| Compound | Symmetry | Functional | Result |
|---|---|---|---|
| CaTiTa(PO$_{4}$)$_{3}$ | #161 | r2SCAN+U | oxygen 2p occupation number per atom 4.9; O 2p-band center vs. VBM (occupied states) -6.49 eV |
| La$_{6}$Sb$_{4}$O$_{12}$Te$_{3}$ | #227 | r²SCAN | lanthanum 5d occupation number per atom 1.2; La 5d-band center vs. VBM (occupied states) -4.87 eV; lanthanum 4f occupation number per atom 0.2; La 4f-band center vs. VBM (occupied states) -4.00 eV; antimony 5s occupation number per atom 1.5; Sb 5s-band center vs. VBM (occupied states) -8.17 eV |
| Y$_{2}$ZnSe | #63 | r²SCAN | yttrium 4d occupation number per atom 2.3; band center ε_4d − E$_{F}$ of occupied Y states -2.31 eV; zinc 3d occupation number per atom 9.9; band center ε_3d − E$_{F}$ of occupied Zn states -7.16 eV; selenium 4p occupation number per atom 4.6; band center ε_4p − E$_{F}$ of occupied Se states -4.86 eV |
| CaAg$_{2}$Ga$_{6}$ | #71 | r²SCAN | silver 4d occupation number per atom 9.7; band center ε_4d − E$_{F}$ of occupied Ag states -5.35 eV; gallium 4s occupation number per atom 1.1; band center ε_4s − E$_{F}$ of occupied Ga states -6.75 eV; gallium 4p occupation number per atom 2.3; band center ε_4p − E$_{F}$ of occupied Ga states -3.38 eV |
| RbCrPuO6 | P21 | r2SCAN+U | rubidium 4p occupation number per atom 6.0; Rb 4p-band center vs. VBM (occupied states) -9.39 eV; chromium 3d occupation number per atom 3.9; Cr 3d-band center vs. VBM (occupied states) -4.78 eV; plutonium 6d occupation number per atom 1.4; Pu 6d-band center vs. VBM (occupied states) -3.76 eV |
| Hf$_{3}$Ru$_{2}$Au | #123 | r²SCAN | hafnium 5d occupation number per atom 2.9; band center ε_5d − E$_{F}$ of occupied Hf states -2.95 eV; ruthenium 4d occupation number per atom 7.4; band center ε_4d − E$_{F}$ of occupied Ru states -2.92 eV; gold 5d occupation number per atom 9.5; band center ε_5d − E$_{F}$ of occupied Au states -5.43 eV |
| K$_{6}$NbTlAs$_{4}$ | #62 | r2SCAN+rVV10 | arsenic 4s occupation number per atom 1.7; As 4s-band center vs. VBM (occupied states) -9.38 eV; arsenic 4p occupation number per atom 4.2; As 4p-band center vs. VBM (occupied states) -1.23 eV |
| Au$_{4}$GaSnSb$_{2}$ | #139 | r²SCAN | antimony 5p occupation number per atom 3.4; band center ε_5p − E$_{F}$ of occupied Sb states -3.57 eV |
| C24H22CuN4O4 | P-1 | r2SCAN+rVV10 | carbon 2p occupation number per atom 2.7; C 2p-band center vs. VBM (occupied states) -5.36 eV; oxygen 2p occupation number per atom 4.7; O 2p-band center vs. VBM (occupied states) -4.69 eV |
| CaCuCo2F8 | Cmmm, orthorhombic | r2SCAN+U | copper 3d occupation number per atom 9.1; Cu 3d-band center vs. VBM (occupied states) -2.16 eV; cobalt 3d occupation number per atom 7.1; Co 3d-band center vs. VBM (occupied states) -2.55 eV; fluorine 2p occupation number per atom 5.7; F 2p-band center vs. VBM (occupied states) -4.39 eV |
| CaIn$_{5}$S$_{8}$ | #216 | r2SCAN+rVV10 | indium 5s occupation number per atom 1.0; band center ε_5s − E$_{F}$ of occupied In states -7.49 eV; indium 5p occupation number per atom 1.5; sulfur 3p occupation number per atom 4.7; band center ε_3p − E$_{F}$ of occupied S states -4.25 eV |
| MnCo3As4 | P2/m | r²SCAN | arsenic 4p occupation number per atom 3.7; band center ε_4p − E$_{F}$ of occupied As states -4.21 eV |
| MoPd3 | Pmmn | r²SCAN | molybdenum 4d occupation number per atom 5.1; band center ε_4d − E$_{F}$ of occupied Mo states -2.83 eV; palladium 4d occupation number per atom 9.2; band center ε_4d − E$_{F}$ of occupied Pd states -3.55 eV |
| ZrPt$_{5}$P | #123 | r²SCAN | zirconium 4d occupation number per atom 2.9; band center ε_4d − E$_{F}$ of occupied Zr states -4.34 eV; platinum 5d occupation number per atom 8.9; band center ε_5d − E$_{F}$ of occupied Pt states -4.25 eV; phosphorus 3p occupation number per atom 3.5; band center ε_3p − E$_{F}$ of occupied P states -6.56 eV |
| NH$_{4}$BF$_{4}$ | #62 | r2SCAN+rVV10 | nitrogen 2p occupation number per atom 4.2; N 2p-band center vs. VBM (occupied states) -4.64 eV; hydrogen 1s occupation number per atom 0.4; H 1s-band center vs. VBM (occupied states) -4.88 eV; boron 2p occupation number per atom 0.8; B 2p-band center vs. VBM (occupied states) -3.87 eV |
| NiPtGa$_{6}$ | #12 | r²SCAN | nickel 3d occupation number per atom 8.9; band center ε_3d − E$_{F}$ of occupied Ni states -2.42 eV; platinum 5d occupation number per atom 8.9; band center ε_5d − E$_{F}$ of occupied Pt states -4.20 eV; gallium 4s occupation number per atom 1.1; band center ε_4s − E$_{F}$ of occupied Ga states -6.58 eV |